First-principles data

optPBE-vdW predicts that the (010) surface plane of Ta2MoN3 (Pmc21) (8.9 Å thick film) has an E_vac − EF of 4.98 eV.
r2SCAN+rVV10 predicts that a sheet of TiSnPtSe6 (P312) (1 layer) has a cleavage energy Ecl of 0.28 J/m².
PET-OMat-S (machine-learned potential) predicts that LaFeSn3 (I4mm) has a formation energy from the elements of -0.38 eV/atom.
HISS gives the (100) surface plane of RbZnInAs2 (C2/m) (13.5 Å thick film) (remark: doubtful: it includes the strain energy of another functional's geometry) an E_surf of 0.40 J/m².
HSE06 hybrid DFT gives a neutral N-on-Al antisite (next to 4 C) in AlNbCN (P3m1) (36-atom cell) a DOS near EF (about ±0.4 eV) of 0.133 states/eV per atom.
GGA-PBEsol predicts that a neutral Cs vacancy in CsH2N (P1) (52-atom cell) (remark: doubtful: the result may have an error that comes from the set-up or the analysis) has a largest atomic spin magnetic moment of 0.048 μB.
optPBE-vdW predicts that the Sn(Si) defect (site 4 of 4) in WSi4C5 (R3m) (substituted fraction x = 1/16) (remark: doubtful: it includes the strain energy of another functional's geometry) has a ΔE_sub of 2.90 eV.
MS1 gives Ru3Ir2NiAl2 (P4/mmm) (remark: doubtful: it includes the strain energy of another functional's geometry) a formation energy from the elements of -0.31 eV/atom.
HSE06 hybrid DFT predicts that the neutral V(As) defect in ZrPd5As (P4/mmm) (28-atom supercell, elemental reference states) (remark: doubtful: it includes the strain energy of another functional's geometry) has an E_f of 1.31 eV.
r2SCAN+D3(BJ)-ATM predicts that the (001) surface plane of YCuS2 (P212121) (12.4 Å thick film) has an E_vac − E_VBM of 5.62 eV.
DFT-LDA gives Al2PAs (I-42d) a computed direct band gap of 1.375 eV.
r2SCAN meta-GGA predicts that Al2PSb (Cm) has an a-axis lattice constant of 13.64 angstrom, a b lattice parameter of 4.115 angstrom, a cell length c of 11.63 angstrom and a β (conventional cell) of 115.2 deg.
DFT-LDA gives the neutral Mg(i) defect in Mg14InBi (P4/mmm) (32-site supercell) a DOS near EF (about ±0.4 eV) of 0.374 states/eV per atom.
HSE06 hybrid DFT gives Ti4AuSbN2 (P-6m2) a DOS near EF (about ±0.4 eV) of 0.536 states/eV per atom.
HSE06+D3(BJ) predicts that a 2D slab of WMo2S3Te3 (Cm) (1 monolayer) (remark: doubtful) has an electron affinity χ of 4.70 eV.
r2SCAN meta-GGA predicts that Ag2Cu3Al2 (R3m) has a DOS near EF (about ±0.4 eV) of 0.295 states/eV per atom.